Calculations on the reaction H2* → 2 H* on Al/Ir-terminated IrAl(110) precovered with 3.9 Al per nm² (1.02 nm² cell) with r²SCAN+rVV10//rev-vdW-DF2 (remark: not checked against measurements) yield a Δ_rE for separately adsorbed species of -1.47 eV.

Calculations on Pt on Ta's site in Aurivillius-phase SrBi2Ta2O9 [Cmc21] with HSE (remark: spin-orbit coupling matters here, and is left out; less sure for a partly filled d or f shell; the host's gap is unsure) yield a (+/0) charge transition level above the VBM of 0.70 eV, a (+/0) charge transition level below the CBM of 3.06 eV, a (0/−) charge transition level above the VBM of 0.99 eV and a (0/−) charge transition level below the CBM of 2.76 eV.

Calculations on Zn(C2H5)F(ads) → ZnF(ads) + C2H5(ads) on Pt(111) with rev-vdW-DF2 (remark: this method missed its lab check; the saddle is mainly another motion than the bond's breaking) yield a forward activation barrier from the adsorbed reactant of 0.18 eV and an E_a,app (from the gas-phase reactant) of -0.97 eV.

Calculations on the band of the Si-H stretch of SiH bonded to three Si (the lower in wavenumber of 2 such; one mode per cell) at the reacting site after the step Si-H* + Mo(NtBu)2(NMe2)2 → Si-Mo(NtBu)2(NMe2)* + HNMe2 on (2×1)-reconstructed Si(100) surface with each dimer atom capped by a single H (1.2 nm² cell) with GGA-PBEsol (remark: not checked against measurements; the product may have lower forms) yield a surface-normal component of the infrared intensity per cell of 12 km/mol.

Calculations on neutral aqueous hydrolysis of Si(OH)2F–OSi(OH)3 (a cluster mimicking SiO2) at the Si–O bond (6 further explicit waters, in pure water, associative path) with PBE0-D3(BJ)/SMD//B3LYP-D4 (remark: this method missed its lab check; the change with temperature is unreliable) yield a log10 k (Eyring, per bond, k in s⁻¹, 80 °C, pure water) of 5.0 and a log10 k (Eyring, per bond, k in s⁻¹, 160 °C, pure water) of 4.6.

Calculations on O_i near the SiO2/4H-SiC interface, polar (0001) and (000-1) faces (2.2 Å into the 4H-SiC from interface 2, the C face, (000-1), of 4H-SiC against SiO2, bonded to 3 Si at charge +2, bonded to 1 C + 2 Si at charge -2) with HSE (remark: one site in one model; involves a charge that breaks a bond of the interface's own; this method missed its lab check) yield a Fermi level above the 4H-SiC VBM at which charge states 0 and -2 have equal formation energy of 2.97 eV, a 0/-2 charge-transition level with respect to the 4H-SiC CBM, positive below it of 0.16 eV, a Fermi level above the amorphous SiO2 VBM at which charge states 0 and -2 have equal formation energy of 5.35 eV and a (0/-2) charge transition level below the CBM of amorphous SiO2 of 2.12 eV.

Calculations on the Si–C complex (Si_{B}–C_{As}) in cubic boron monoarsenide (charge 0, C3v symmetry, local vibrational mode: the 7th highest of 9, 2-fold degenerate, in a phonon gap) with r²SCAN (remark: its lab check passed, but had no case like this) yield a harmonic vibrational frequency shift on substituting ¹³C for the defect's ¹²C of -1.7 cm-1 and an isotopic shift Δν in the harmonic approximation (³⁰Si relative to ²⁸Si at the Si atom of the defect) of -7.6 cm-1.

Calculations on Ru(10-11) with subsurface interstitial H (the most weakly bound atom of an adsorbed layer of 10.6 H atoms/nm² (7 per cell), with the others left on the surface, most stable site up to 2.15 Å deep) with rev-vdW-DF2 yield a greatest distance moved by a host atom under the combined influence of the cell's H atoms of 0.11 Å and a host-lattice strain energy per cell due to all H atoms of 0.30 eV.

With r²SCAN with semicore states, we obtain for an O atom (bonded to 4 In at 2.06 to 2.36 Å) in non-crystalline In-Ga oxide of metal composition In:Ga = 2:1 (defect-free, quenched sample 3) (remark: such values missed their lab check; a learned potential made the glass) a C_Q (e²qQ/h) of ¹⁷O of 2.60 MHz.

With r²SCAN molecular dynamics, we obtain for one impact of a neutral 25 eV Ar atom on AlN(0001):NH2(0.75 ML)+NH3(0.25 ML) on top Al atoms (incident along the normal, on a line that passes 0.88 Å from H 0.5 Å above the top and 0.77 Å from H 0.3 Å above the top, slab at 0 K, depths below the host's highest atom, negative above it) (remark: the total energy wasn't well conserved; one trajectory, not a mean) a slab kinetic energy at 110.2 fs of 10.32 eV, a slab kinetic energy at 138.3 fs of 12.45 eV, a slab kinetic energy at 159.3 fs of 9.71 eV, a slab kinetic energy at 177.6 fs of 6.72 eV, a slab kinetic energy at 195.2 fs of 7.53 eV and a slab kinetic energy at 235.8 fs of 8.18 eV.

Calculations on an In atom (bonded to 6 O at 2.04 to 2.41 Å) in amorphous indium gallium zinc oxide with an atomic ratio of In:Ga:Zn = 5:1:3 (defect-free, quenched sample 5) with LAK on r²SCAN geometries (remark: such values missed their lab check, which had only other elements; a learned potential made the glass) yield a ¹¹⁵In nuclear quadrupole coupling constant (C_Q) of 292 MHz.

With r²SCAN on r²SCAN+rVV10 geometries, we obtain for a C atom (bonded to 3 H and C; one of 3 alike) of intact adsorbed dicobalt hexacarbonyl tert-butylacetylene on clean (-111) face of HfO2 in the monoclinic phase (coverage 0.76 per nm²) (remark: at best metastable, as a reacted form is lower) a Bader effective charge of carbon in the ground state of -0.02 e, a Bader charge of C with the core hole (hole charge included) of -1.08 e, a gain in QTAIM electron population of the adsorbate due to the core hole (exaggerates the charge transfer) of 0.12 and an initial-state ΔBE(C 1s) range across like atoms (max − min) of 0.21 eV.